First-principles data

formula & case & functional & remark & result \\
\hline
C_O in a stack of (010)-oriented m-HfO2 between (001)-oriented TiN electrodes with an O excess of 3.7 nm⁻² & site coordinated to 2 Hf and 1 Ti, 2.2 Å from the electrode's surface plane at interface 1, 9.4×10¹³ cm⁻² & LAK & one site in one model; not checked against measurements & formation energy for an electron chemical potential equal to the electrode Fermi level, using graphite and gas-phase O2 molecules as references 6.80 eV \\
H on O's site in a stack of amorphous HfO2 between Ru(0001) electrodes & 1.0 Å from the electrode's outer plane at interface 1, at a site bonded to 3 Hf + 1 Ru, 10.5×10¹³ per cm² & DFT-PBEsol & one site in one model; the defect moves or rebonds away from this site; not checked against measurements & E_f at the electrode's E_F (H2 and O2 molecule references) 3.25 eV \\